{"compound": "zirconium", "space_group": "P6_3/mmc", "system": "Zn_Zr at the prismatic ⟨a⟩ edge dislocation, b = 1/3⟨11-20⟩, line direction [0001], slip plane (1-100), one defect per 10.2 Å of dislocation line", "method": "DFT-PBEsol", "distance between Zn and its closest neighboring atom at the core [Å]": 2.78, "q_Löwdin(Zn) at the dislocation core [e]": 1.03, "separation between the most favourable binding site and the centre of the dislocation core [Å]": 1.7, "excess Voronoi volume of the lowest-energy site, evaluated in the undecorated dislocation core [%]": -4.2}
{"compound": "gallium phosphide", "space_group": "F-43m", "system": "Zn interstitial at the P-core Lomer dislocation, Burgers vector 1/2⟨110⟩, line along ⟨110⟩, glide plane (001), core structure: 5/7 ring, one defect per 15.4 Å of line", "method": "DFT-r2SCAN", "remark": "the crystal between the cell's cores is strongly sheared", "nearest-neighbor distance of Zn in bulk, q = +2 [Å]": 2.40, "q_Löwdin(Zn), bulk, defect charge +2 [e]": 1.44}
{"compound": "added Zn atom in a-Ta3N5", "system": "charge state +2, ground-state site in each structural model, averaged over models", "method": "DFT-r2SCAN", "remark": "this method missed its lab check; a learned potential made the glass", "shortest interatomic distance from Zn [Å]": 2.00}